Computed values

| Crystal | Case | Functional | Remark | Excess stress per face along the cell's 5.04 Å edge (positive if tensile) [N/m] | Magnitude of the shear excess stress per face along the cell's 5.04 Å edge [N/m] |
|---|---|---|---|---|---|
| free-standing (101) slab of polar orthorhombic (Pca21) Hf0.5Zr0.5O2 with 8 cation layers | P ∥ c, alt. Hf/Zr planes, O swapped for NH on both sides, 3 per side per 37 Å² | r²SCAN+rVV10 | not checked against measurements; includes the effect of the field from its faces' net charge; it may have no barrier to the lower form; only metastable | -3.50 | 0.64 |